First-principles data

tetragonal TiV5W4 (P4/mmm, no. 123) / DFT (r2SCAN) / Ti 3d projected DOS at the Fermi level (states/eV per Ti atom) 1.25 / V 3d projected DOS at the Fermi level (states/eV per V atom) 0.94 / W 5d projected DOS at the Fermi level (states/eV per W atom) 0.58
monoclinic CaLaN4 (C2, no. 5) / DFT (r2SCAN) / Ca 3d projected DOS at the Fermi level (states/eV per Ca atom) 0.14 / La 5d projected DOS at the Fermi level (states/eV per La atom) 0.21 / La 4f projected DOS at the Fermi level (states/eV per La atom) 0.22 / N 2p projected DOS at the Fermi level (states/eV per N atom) 0.53
monoclinic CuZn2F8 (C2/m, no. 12) / DFT (r2SCAN) / Cu 3d projected DOS at the Fermi level (states/eV per Cu atom) 0.22 / Zn 3d projected DOS at the Fermi level (states/eV per Zn atom) 0.26 / F 2p projected DOS at the Fermi level (states/eV per F atom) 0.19
Mg4Pd2CuAg (R-3m) / DFT (r2SCAN) / Pd 4d projected DOS at the Fermi level (states/eV per Pd atom) 0.16 / Cu 3d projected DOS at the Fermi level (states/eV per Cu atom) 0.069 / Ag 4d projected DOS at the Fermi level (states/eV per Ag atom) 0.032